Crystal  Symmetry  System  Theory  Remark  Surface energy [J m-2]
LiNaTe  #129  (100) surface, 9.0 Å thick film  HSE06  -  0.4
HgTl<sub>2</sub>Se<sub>2</sub>  #55  (010) surface, 22.8 Å thick film  r²SCAN+rVV10  -  0.4
CuCaSb  #194  (11-20) surface, 8.8 Å thick film  PBEsol  -  1.0
HfLi<sub>2</sub>Na<sub>2</sub>O<sub>4</sub>  #12  (001) surface, 18.4 Å thick film  r2SCAN  -  0.5
Pt<sub>2</sub>ScLaGe<sub>2</sub>  #164  (11-20) surface, 8.7 Å thick film  PET-OMAD-S (machine-learned potential)  -  1.4
RhNb  #11  (010) surface, 9.1 Å thick film  PET-OMAD-S (machine-learned potential)  -  2.2
ScBaAs  #129  (101) surface, 7.9 Å thick film  r²SCAN+SOC  doubtful: it includes the strain energy of another functional's geometry  0.9
AlGa<sub>3</sub>La  #107  (100) surface, 9.0 Å thick film  PET-OMAD-S (machine-learned potential)  -  0.5